{"formula": "amorphous HfO2 with 6.7 OH per nm², then modified (added HCl: 0.8 per nm²)", "case": "recoil ejection of Cl from the surface, Cl atom 1.27 Å below the topmost atom, with 1 Cl-Hf bond to the surface, recoil along the outward surface normal, 1.19 nm² cell, 0 K", "xc": "DFT-r2SCAN", "remark": "not checked against measurements; a learned potential made the glass", "frozen-atom removal energy (to take neutral Cl far away with every atom frozen) [eV]": 5.75}
{"formula": "ordered AlSb0.75As0.25", "sg": "P-43m", "case": "interstitial W, chemically ordered alloy", "xc": "DD-RSH-CAM", "remark": "a lower state may be missing; this method missed its lab check", "highest stable charge [e]": 2, "lowest stable charge [e]": 0.00}
{"formula": "otherwise hydrogen-covered germanium (001)-(2×1) surface", "case": "reaction SiCl4(g) → SiCl3* + Cl* (dissociative adsorption; SiCl3 goes to the Ge atom and Cl to the Sn atom) at neighbouring atoms of two dimers in one row (bare Ge and bare Sn), in-plane supercell area 2.56 nm²", "xc": "r2SCAN+rVV10", "length of the new Si-Ge bond in the product [Å]": 2.38, "length of the new Cl-Sn bond in the product [Å]": 2.37}
{"formula": "theta-alumina", "sg": "C2/m", "case": "substitutional F impurity at the O site adjacent to a substitutional F impurity at the O site, charge +1, spin 1/2, on the O site with 3 Al at a mean 1.83 Å and the O site with 3 Al at a mean 1.79 Å, about C1 symmetry, nucleus: O with 3 Al at 1.75 to 1.86 Å, 3.39 Å from the atom with the most spin", "xc": "r2SCAN on HSE06 geometries", "remark": "this charge is never the stable one; in a test radical the isotropic part was over 25% off the all-electron value", "isotropic ¹⁷O hyperfine coupling a [MHz]": -70.7, "axial ¹⁷O hyperfine coupling b (A∥ = a + 2b) [MHz]": -7.00}